Compound	System	Method	Remark	Thermochemical threshold energy at 0 K [eV]
dissociative ionization of gaseous WO2H into W(O)H + O⁺ + 2 e⁻ by electron impact	-	r2SCAN-D4//ωB97X-D3(BJ)	not checked against measurements	21.26
process e⁻ + Si(SH)3 → Si(SH)2⁻ + SH (DEA, gas phase)	-	CCSD(T)//ωB97X-D3(BJ)	not checked against measurements	1.15
dissociative electron capture by Mo(OH)4 in the gas phase giving Mo(OH)3 + OH⁻	-	B2GP-PLYP-D3(BJ)//ωB97X-D3(BJ)	not checked against measurements	1.88
process e⁻ + IrO(OH) → IrO⁻ + OH (DEA, gas phase)	-	r2SCAN-D4//ωB97X-D3(BJ)	not checked against measurements	2.43
gas-phase dissociative electron attachment e⁻ + BMe3(NCMe) → BMe2(NCMe)⁻ + CH3	NCMe: acetonitrile	r2SCAN-D4//ωB97X-D3(BJ)	not checked against measurements	1.57
gas-phase ion-pair process e⁻ + BF(OH) → BF⁺ + OH⁻ + e⁻	-	CCSD(T)//ωB97X-D3(BJ)	not checked against measurements	13.24
process e⁻ + TaF3(OH) → TaF3⁻ + OH (DEA, gas phase)	-	r2SCAN-D4//ωB97X-D3(BJ)	not checked against measurements	4.16
the gas-phase dissociative ionization e⁻ + SnHMe → SnH⁺ + CH3 + 2 e⁻	-	PBE0-D3(BJ)//ωB97X-D3(BJ)	not checked against measurements	9.61
gas-phase dissociative electron attachment e⁻ + SiF3(acac) → SiF3⁻ + acac	acac: acetylacetonato	B2GP-PLYP-D3(BJ)//ωB97X-D3(BJ)	not checked against measurements	2.49
H⁻ formation from gaseous HCOF by electron-induced ion-pair dissociation, leaving FCO⁺	-	ωB97M-V//ωB97X-D3(BJ)	not checked against measurements	12.85
reaction InH(OH2)(g) + e⁻ → InH(g) + H2O⁺(g) + 2e⁻	-	ωB97M-V//ωB97X-D3(BJ)	not checked against measurements	12.74
gas-phase dissociative ionization e⁻ + SnCl2(NEt2) → SnCl(NEt2)⁺ + Cl + 2 e⁻	-	PBE0-D3(BJ)//ωB97X-D3(BJ)	not checked against measurements	9.83
the gas-phase dissociative ionization e⁻ + AlMe2(hfac) → AlMe2⁺ + hfac + 2 e⁻	hfac: hexafluoroacetylacetonato	ωB97M-V//ωB97X-D3(BJ)	not checked against measurements	12.06
dissociative ionization of gaseous SO2Br into SO2 + Br⁺ + 2 e⁻ by electron impact	-	ωB97M-V//ωB97X-D3(BJ)	not checked against measurements	11.61
the gas-phase dissociative electron attachment e⁻ + TaCl4(NEtMe) → TaCl3(NEtMe) + Cl⁻	-	B2GP-PLYP-D3(BJ)//ωB97X-D3(BJ)	not checked against measurements	0.39
reaction MnO3(g) + e⁻ → MnO2(g) + O⁻(g)	-	CCSD(T)//ωB97X-D3(BJ)	not checked against measurements; some of this molecule's thresholds have a large triples correction; spin-contaminated	2.73
gas-phase dissociative electron attachment e⁻ + Al(OMe) → Al + OCH3⁻	-	r2SCAN-D4//ωB97X-D3(BJ)	not checked against measurements	3.42
reaction PdI2(g) + e⁻ → PdI(g) + I⁻(g)	-	CCSD(T)//ωB97X-D3(BJ)	not checked against measurements	-1.22
H⁻ formation from gaseous YHCl2 by electron-induced ion-pair dissociation, leaving YCl2⁺	-	r2SCAN-D4//ωB97X-D3(BJ)	not checked against measurements	8.77
the gas-phase dissociative ionization e⁻ + AsF2 → AsF + F⁺ + 2 e⁻	-	r2SCAN-D4//ωB97X-D3(BJ)	not checked against measurements	22.12
the gas-phase dissociative ionization e⁻ + LaCl3(SMe2) → LaCl3 + Me2S⁺ + 2 e⁻	-	B2GP-PLYP-D3(BJ)//ωB97X-D3(BJ)	not checked against measurements	9.76
gas-phase dissociative ionization e⁻ + InMe3(NCMe) → InMe2(NCMe)⁺ + CH3 + 2 e⁻	NCMe: acetonitrile	B2GP-PLYP-D3(BJ)//ωB97X-D3(BJ)	not checked against measurements	7.50
gas-phase dissociative ionization e⁻ + Se(vinyl) → Se⁺ + C2H3 + 2 e⁻	-	r2SCAN-D4//ωB97X-D3(BJ)	not checked against measurements	12.99
reaction GeHFCl(g) + e⁻ → GeHF⁻(g) + Cl(g)	-	r2SCAN-D4//ωB97X-D3(BJ)	not checked against measurements	1.71
the gas-phase dissociative ionization e⁻ + MoCl3(NEt2) → MoCl2(NEt2) + Cl⁺ + 2 e⁻	-	B2GP-PLYP-D3(BJ)//ωB97X-D3(BJ)	not checked against measurements	16.42
the gas-phase dissociative electron attachment e⁻ + BH2(OH) → BH2 + OH⁻	-	ωB97M-V//ωB97X-D3(BJ)	not checked against measurements	4.82
gas-phase dissociative ionization e⁻ + InMe2(StBu) → InMe(StBu)⁺ + CH3 + 2 e⁻	-	PBE0-D3(BJ)//ωB97X-D3(BJ)	not checked against measurements	8.61
gas-phase dissociative electron attachment e⁻ + GaMe2(NHMe) → GaMe2⁻ + NHMe	-	CCSD(T)//ωB97X-D3(BJ)	not checked against measurements	2.74
gas-phase ion-pair formation e⁻ + HfCp2(OMe)2 → HfCp2(OMe)⁺ + OCH3⁻ + e⁻	-	PBE0-D3(BJ)//ωB97X-D3(BJ)	not checked against measurements	8.12
gas-phase ion-pair formation e⁻ + GaMe2(NH3) → GaMe(NH3)⁺ + CH3⁻ + e⁻	-	CCSD(T)//ωB97X-D3(BJ)	not checked against measurements	8.32
reaction MoF5(OH)(g) + e⁻ → MoF4(OH)(g) + F⁻(g)	-	CCSD(T)//ωB97X-D3(BJ)	not checked against measurements; some of this molecule's thresholds have a large triples correction	0.13
gas-phase ion-pair formation e⁻ + SeCl(NEtMe) → Se(NEtMe)⁺ + Cl⁻ + e⁻	-	r2SCAN-D4//ωB97X-D3(BJ)	not checked against measurements	6.62